DFT results

HSE06 gives the Al_Hf-Cu_i complex in monoclinic hafnia [P21/c] (charge -1, spin 1/2, about C1 symmetry, nucleus: Hf with 7 O at 2.07 to 2.26 Å and 1 Cu at 2.71 Å, 2.71 Å from the atom with the most spin) (remark: this charge is never the stable one) a Voronoi spin population of the atom of 0.119 electrons, a N_s↑ − N_s↓ in the atom's PAW sphere of 0.001 electrons, a N_p↑ − N_p↓ in the atom's PAW sphere of 0.002 electrons and a d-orbital spin population in the atom's PAW sphere of 0.099 electrons.